Computed values

With hybrid DFT (HSE06), we obtain for a Ge dangling bond (backed by two Ge and one Si) with added Cl near the interface of SiO2 on relaxed Si0.25Ge0.75(001) (at a depth of 0.5 Å in the Si0.25Ge0.75 from interface 2) (remark: one site in one model; shallow levels aren't counted; a lower structure may be missing) an equilibrium defect charge state across the full band gap of Si0.25Ge0.75 of 0.00 e.